DFT results

Calculations on As₂PbS₄ (space group Pnma, No. 62) with mBJ yield an electron effective mass of 0.35 electron masses. Calculations on tetragonal bismuthyl chloride with PBE+D3(BJ) yield an electron effective mass of 0.38 electron masses. With LDA, we obtain for SrGeO3 (space group R32) (at 20 GPa) an electron effective mass of 0.38 electron masses. Calculations on AsP₃Sn₂Zn₂ (space group C2, No. 5) (+2% biaxial strain in the (010) plane) with GLLB-SC yield an electron effective mass of 0.07 electron masses.